Q: What does r2SCAN give for LaNiSi<sub>2</sub> (No. 166)?
A: The intrinsic resistivity at 300 K is 19 μΩ-cm.

Task: estimate the r2SCAN result for LaZn<sub>2</sub>Ge<sub>2</sub> (No. 12).
Answer: intrinsic resistivity at 300 K 39 μΩ-cm

Q: What does r2SCAN give for Zr<sub>2</sub>NiSi<sub>2</sub> (No. 127)?
A: The intrinsic resistivity at 300 K is 54 μΩ-cm.

Task: estimate the PBEsol result for CoCuAl<sub>4</sub> (No. 166).
Answer: intrinsic resistivity at 300 K 9 μΩ-cm

Task: estimate the r2SCAN result for Sc<sub>4</sub>Pt<sub>3</sub> (No. 166).
Answer: intrinsic resistivity at 300 K 29 μΩ-cm

Task: estimate the r2SCAN result for AuNi<sub>5</sub>Sn<sub>2</sub> (No. 139).
Answer: intrinsic resistivity at 300 K 23 μΩ-cm

Q: What does r2SCAN give for V6IrAl (Pm-3)?
A: The intrinsic resistivity at 300 K is 70 μΩ-cm.

Q: What does r2SCAN give for Ti3Au2Ga (P4/mmm)?
A: The intrinsic resistivity at 300 K is 28 μΩ-cm.